Simulation summary

SCAN+rVV10 gives a neutral Se vacancy (site 3 of 6) in Ag3In2GaSe6 in C2 (24-atom cell, from the pure elements) (remark: doubtful: it includes the strain energy of another functional's geometry) a defect formation energy of 2.49 eV. LDA predicts that a neutral H interstitial in Ti2TaB6 in P-31m (27-atom cell, from the pure elements) (remark: doubtful: it includes the strain energy of another functional's geometry) has a defect formation energy of 1.50 eV. PBEsol gives a neutral Pt-site vacancy (V_Pt) (9-fold site) in calcium platinum phosphide CaPt3P in Pm (30-atom supercell, elemental reference states) a defect formation energy of 1.20 eV. r2SCAN predicts that a neutral Sb vacancy (site 2 of 4) in Ga3AlSb4 in Pm (32-atom cell, from the pure elements) has a defect formation energy of 3.33 eV. PBEsol predicts that a neutral Y-site vacancy (V_Y) in yttrium aluminum oxide Y3AlO6 in R-3 (40-atom supercell, elemental reference states) has a defect formation energy of 13.31 eV. r2SCAN gives a neutral Mg-on-Pb antisite (site 1 of 2) in MgPb4Se5 in C2/m (30-atom cell, from the pure elements) a defect formation energy of -1.32 eV. LDA predicts that a neutral S-on-Se antisite (site 1 of 4) in NbWS2Se2 in Cm (24-atom cell, from the pure elements) (remark: doubtful: it includes the strain energy of another functional's geometry) has a defect formation energy of -0.68 eV. BEEF-vdW predicts that a neutral Y-site vacancy (V_Y) (16-fold site) in yttrium rhodium silicide Y3RhSi3 in P-1 (28-atom supercell, elemental reference states) (remark: doubtful: it includes the strain energy of another functional's geometry) has a defect formation energy of 3.67 eV. HSE06 predicts that a neutral Zn-on-Ag antisite defect (Zn_Ag) (site 1 of 5) in Ag-Zn-Ga compound Ag12Zn3Ga in P4/mmm (32-atom supercell, elemental reference states) (remark: doubtful: it includes the strain energy of another functional's geometry) has a defect formation energy of -0.04 eV. r²SCAN+rVV10 gives a neutral Ti vacancy (next to 2 C and 4 N) in Ti4CrCN4 in C2/m (30-atom cell, from the pure elements) (remark: not the ground state; doubtful: it includes the strain energy of another functional's geometry) a defect formation energy of 4.63 eV. MS1 predicts that a neutral Sn-site vacancy (V_Sn) (site 2 of 6) in Ge1 Si7 Sn6 in Imm2 (28-atom supercell, elemental reference states) (remark: doubtful: it includes the strain energy of another functional's geometry) has a defect formation energy of 2.05 eV. PBEsol predicts that a neutral F-site vacancy (V_F) (site 1 of 2) in Cl1 F4 K5 in R-3m (40-atom supercell, elemental reference states) has a defect formation energy of 6.15 eV.